Computed values

formula	space group	method	remark	result
PdNi6CuIn4	Pmm2	PBEsol	doubtful: it includes the strain energy of another functional's geometry	ΔHf 0.0 eV/atom
SOD-magnesium oxide	-	r2SCAN	doubtful: it includes the strain energy of another functional's geometry	energy per atom referenced to the P63/mmc structure 139.2 meV/atom